[LDA] MoSn3S4Te4 (space group Cm), Bi substituting for Te (4-fold site), 1 in 8 (remark: doubtful: it includes the strain energy of another functional's geometry): substitutional energy = 0.34 eV
[PET-OMat-S (machine-learned potential)] Hf2PdNi3Al2 (space group P-4m2, tetragonal), Mn_Ni defect (site 2 of 3), 1 in 12: substitutional energy = 0.80 eV
[GGA-PBEsol] chalcopyrite AgAlSe2 (space group I-42d), Sb substituting for Se, 1 in 16: substitutional energy = 2.13 eV
[PET-MAD-S 1.6 (machine-learned potential)] HfZn3Ga3 (space group R-3m, rhombohedral), Sn_Ga defect, 1 in 12: substitutional energy = 0.35 eV
[AM05] PtAu2Zn (space group P4/mmm, tetragonal), In_Au defect, 1 in 16 (remark: doubtful: it includes the strain energy of another functional's geometry): substitutional energy = -0.32 eV
[GGA-PBEsol] Mg3Pt12Au (space group P4/mmm, tetragonal), Li_Mg defect (site 1 of 2), 1 in 6: substitutional energy = 0.86 eV
[HSE] LaVO3 (space group Pnma), Cl substituting for O (5-fold site), 1 in 24 (remark: not the ground state): substitutional energy = 4.27 eV
[PET-OMAD-S (machine-learned potential)] Cu2Sn (space group P4/nmm, tetragonal), Ga_Sn defect, 1 in 8: substitutional energy = 0.14 eV
[PET-OMat-S (machine-learned potential)] Ta4Nb5 (space group P-3m1, trigonal), Pb_Ta defect (next to 8 Nb), 1 in 16: substitutional energy = 0.93 eV
[GGA-PBEsol] ordered ZnS0.25Se0.75 (space group I-42m, tetragonal), Br_Se defect (site 2 of 2), 1 in 12: substitutional energy = 1.37 eV
[rVV10] V2CS2 (space group R-3m, rhombohedral), Se_S defect, 1 in 14: substitutional energy = 0.50 eV
[r²SCAN] Cd2HgZnTe4 (space group P-42m), In substituting for Zn, 1 in 4: substitutional energy = 0.95 eV
[r2SCAN+rVV10] Cs4Au3Ag (space group Pmm2), Zn substituting for Ag, 1 in 4 (remark: doubtful: it includes the strain energy of another functional's geometry): substitutional energy = -0.11 eV
[r²SCAN] rock-salt BaO (space group Fm-3m), Rb substituting for Ba, 1 in 27: substitutional energy = 3.70 eV
[MACE-MPA-0 (machine-learned potential)] Rh7Ga (space group Fm-3m, cubic), In_Ga defect, 1 in 4: substitutional energy = 0.73 eV
[r²SCAN] Pd5CuAs (space group P4/mmm, tetragonal), Al_As defect, 1 in 4: substitutional energy = -0.45 eV
[HSE] MgCd3Hg2Te6 (space group P1, triclinic), In_Hg defect (site 1 of 2), 1 in 4 (remark: doubtful: it includes the strain energy of another functional's geometry): substitutional energy = 0.43 eV
[r2SCAN+rVV10+SOC] YPt3P (space group Pm, monoclinic), Se_P defect, 1 in 6 (remark: doubtful: it includes the strain energy of another functional's geometry): substitutional energy = 1.92 eV
[PET-OMat-S (machine-learned potential)] MgHg2ZnS4 (space group R3m, rhombohedral), In_Zn defect, 1 in 4: substitutional energy = 0.41 eV
[GGA-PBEsol] MgP4 (space group P-1, triclinic), Pb_P defect (4-fold site), 1 in 24: substitutional energy = 1.95 eV
[r2SCAN+D3(BJ)] Ga3Al5P2As6 (space group R3m, rhombohedral), Mg_Al defect (site 4 of 5), 1 in 15: substitutional energy = 0.98 eV
[LDA] La5In2As (space group I4/mcm, tetragonal), Ge_As defect, 1 in 4 (remark: doubtful: it includes the strain energy of another functional's geometry): substitutional energy = 0.99 eV
[r²SCAN] V3Ag2 (space group I4/mmm, tetragonal), Ti_V defect (8-fold site), 1 in 15: substitutional energy = 0.39 eV
[HSE] Ta2V2C3 (space group P-1, triclinic), Zr_Ta defect, 1 in 10: substitutional energy = -0.36 eV